- MnCuAg2O4 [C2/m]: r2SCAN+U formation energy -1.03 eV per atom
- GaNiTi [P-62m]: DFT (PBE) formation energy -0.55 eV per atom
- Zr3C2 [Fddd]: DFT (r2SCAN) formation energy -0.89 eV per atom
- ordered Mg0.75Zn0.25O [C2/m]: r2SCANh formation energy -2.64 eV per atom